Computed values

Q: What does transition-state theory on rev-vdW-DF2//r2SCAN+rVV10 give for dimethylbis(methylcyclopentadienyl)hafnium adsorbed on a full inhibitor layer of butanethiol (bound by BuSH → C4H9S* + ½ H2; 6.1 per nm²) on bare W(110) (1.48 nm² cell, gas at 10 Pa) (remark: not checked against measurements; with estimated vibrations)?
A: The log10 of the equilibrium fractional coverage by the intact molecule at 250 °C, ignoring reactions is -11.2.

Q: What does transition-state theory on ωB97M-V//r2SCAN+rVV10 give for tricarbonyl(trimethylenemethane)ruthenium adsorbed on (-111) facet of monoclinic HfO2 bearing 2.3 terminal and 2.3 bridging hydroxyl (OH) groups per square nanometer (1.31 nm² supercell, gas pressure 10 Pa) (remark: not checked against measurements)?
A: The log10 of the equilibrium fractional coverage by the intact molecule at 250 °C, ignoring reactions is -5.6.

Q: What does transition-state theory on HSE06-D3(BJ)//r2SCAN+rVV10 give for methoxo(methyl)bis(methylcyclopentadienyl)hafnium adsorbed on fluorine-functionalized amorphous SiO2 at a coverage of 4.1 F/nm² (1.45 nm² supercell, gas pressure 10 Pa) (remark: not checked against measurements; one patch of a glass that a learned potential made; the adsorbed molecule has a nearly broken bond; the slab has a lower form)?
A: The log10 of the equilibrium fractional coverage by the intact molecule at 250 °C, ignoring reactions is -9.9.

Q: What does transition-state theory on r2SCAN+rVV10 give for bis(ethylcyclopentadienyl)ruthenium adsorbed on a full inhibitor layer of butanethiol (bound by BuSH → C4H9S* + ½ H2; 5.0 per nm²), less one molecule per cell, on (2×1)-O/Mo(110) with 1/2 ML of O at 3-fold sites (1.82 nm² supercell, gas pressure 10 Pa) (remark: not checked against measurements; a better pose may have been missed; the reference layer relaxed to a lower form; with estimated vibrations)?
A: The log10 of the equilibrium fractional coverage by the intact molecule at 250 °C, ignoring reactions is -9.0.